Computed values

crystal & symmetry & case & theory & remark & result \\
\hline
CsHO & Cmc2_1 & +3% biaxial strain parallel to (001) & HSE & - & calculated smallest valence-to-conduction band gap at the same k-point 5.088 eV; total energy per atom referenced to zero strain 1.673 meV per atom; average in-plane stress (σ_xx + σ_yy)/2 (tensile > 0) 0.480 GPa \\
Ba2Ga2Al2Se3S5 & P1 & - & GGA-PBEsol & - & polycrystalline longitudinal sound velocity 3.793 km/s; polycrystalline transverse sound velocity 2.131 km/s; elastic Debye temperature θ_D 238.0 K \\
CsRbLa2O4 & P-6m2 & - & r²SCAN & without LO-TO splitting & highest phonon wavenumber at q = 0 (without LO–TO splitting) 435 1/cm \\
La2NiGa & R3m & - & SCAN+rVV10 & - & average volume per atom 23.6 Å^3/atom \\
SrPd2SiP & I4mm & - & MS1 & - & average volume per atom 17.9 Å^3/atom \\
Mg2Sn2PAs3 & C2 & - & LAK & - & hole effective mass (harmonic mean over directions) 0.262 m_e \\
RuIn3 & P4_2/mnm & +2.4% biaxial strain parallel to (110) & PET-OMat-S (machine-learned potential) & - & average volume per atom 23.8 Å^3/atom \\
spinel ZnGa2O4 & Fd-3m & +3% uniaxial strain along [110] & BEEF-vdW & - & calculated bandgap energy 2.21 eV \\
SnTiF6 & Fm-3m & on the lattice of SnHfF6 & HSE & - & ⟨d_NN⟩ 1.969 Å; average of the 6 shortest interatomic distances from the Ti site 1.891 Å \\
L11 PtCu & - & - & r²SCAN & - & average volume per atom 13.6 Å^3/atom \\
TiWS3Se & P3m1 & - & SevenNet-0 (machine-learned potential) & doubtful: it includes the strain energy of another functional's geometry & ΔE_f -0.97 eV atom⁻¹ \\
MoSi2-type Au2Al & - & +1.6% [110] uniaxial strain, lateral dimensions fixed & GGA-PBEsol & - & average DOS within approximately ±0.2 eV of the Fermi level 0.244 states/eV per atom; average band velocity magnitude at E_F 11.46 10⁵ m/s; total energy per atom referenced to zero strain 2.545 meV per atom; uniaxial normal stress (compression negative) 2.931 GPa \\
SrAgPt2Sn & I-4m2 & - & GGA-PBEsol & - & bulk resistivity at room temperature 17.4 μΩ·cm \\
Lu2PdAg & P4/mmm & - & r²SCAN & - & lowest zone-centre optic mode frequency (negative when imaginary) 67.94 1/cm \\
In2Ga3AsBi4 & Imm2 & at the lattice parameters of In2Ga3AsSb4 & EV93 & - & average DOS within approximately ±0.2 eV of the Fermi level 0.048 states/eV per atom \\
InGaAl2N4 & R3m & - & PET-MAD-S 1.6 (machine-learned potential) & - & average volume per atom 11.9 Å^3/atom \\
AuCuGa2O4 & P-6m2 & P = 4 GPa & HSE & - & calculated smallest valence-to-conduction band gap at the same k-point 2.784 eV \\
L12 NbRh3 & - & -3% biaxial strain parallel to (110) & r²SCAN & without LO-TO splitting & highest phonon wavenumber at q = 0 (without LO–TO splitting) 265 1/cm \\
Ca4TeSF4 & C2/m & - & MS1 & - & calculated bandgap energy 2.74 eV \\
PbCrF6 & R-3 & - & GGA-PBEsol & - & c13 8.80 GPa; c33 34.36 GPa; c44 20.86 GPa; Poisson's ratio (Voigt–Reuss–Hill average) 0.126; polycrystalline longitudinal sound velocity 2.173 km/s; polycrystalline transverse sound velocity 1.421 km/s \\
NaCuS & P63/mmc & - & vdW-DF2 & - & VRH shear modulus G 17.97 GPa; E_Hill 46.89 GPa; c11 102.8 GPa; c12 54.15 GPa; c13 13.97 GPa; c33 43.16 GPa \\
MgZn2SeTe2 & Imm2 & - & r²SCAN & - & average volume per atom 28.0 Å^3/atom \\
Ca2Zn2Al & Immm & - & HSE & - & calculated bandgap energy 0.00 eV \\
Cu3Au-type HfIr3 & - & - & LDA & - & average DOS within approximately ±0.2 eV of the Fermi level 0.672 states/eV per atom; average band velocity magnitude at E_F 5.226 10⁵ m/s \\